Calculated properties

Task: estimate the r²SCAN+rVV10 result for Mo(NMe2)4 adsorbed on α-cristobalite SiO2(101) with 2.4 OSiMe3 and 2.4 OH per nm² (coverage 0.61 per nm², intact) (remark: one of several forms of this termination).
Answer: adsorption-induced deformation energy of the surface 0.06 eV, adsorbate contribution to the deformation energy 0.08 eV, E$_{int}$ between the deformed adsorbate and surface -0.75 eV and nonlocal correlation contribution to the adsorption energy (dispersion) -0.58 eV

Q: What does optB88-vdW//rev-vdW-DF2 give for (CH₃)₂NNH₂ adsorbed on the Ru(0001) surface with 1.9 preadsorbed EtCp ligands per nm² (lateral cell area: 1.59 nm²) (remark: the same calculation in rev-vdW-DF2 missed its lab check on clean surfaces)?
A: The E$_{ad}$ (negative = bound) is -1.23 eV.

Task: estimate the RPBE + transition-state theory with r²SCAN vibrations result for a single aluminum atom adsorbed on the Lu-terminated (100) facet of Al$_2$Lu in the C15 phase (most stable bulk-truncated termination) (remark: the same calculation in r2SCAN missed its lab check on pure metals' adatoms; this ideal face wouldn't be stable in equilibrium).
Answer: log10 D$_{slow}$ (defect diffusivity in cm²/s along the slower of two orthogonal surface axes, 300 °C) -9.1

Q: What does DD-r²SCAN give for a pair made of a H interstitial and an O vacancy in wurtzite beryllium monoxide (energetically preferred configuration in each charge state) (remark: not checked against measurements)?
A: The lowest of the three principal elastic dipole components, charge -1, Fermi level pinned to the VBM (positive = lattice dilation) is 2.7 eV, the middle eigenvalue of the elastic dipole tensor, charge state -1, E$_F$ at the valence band maximum (positive for lattice expansion) is 5.1 eV and the elastic dipole tensor, max. principal value (q = -1, E$_F$ at VBM, > 0 for expansion) is 8.2 eV.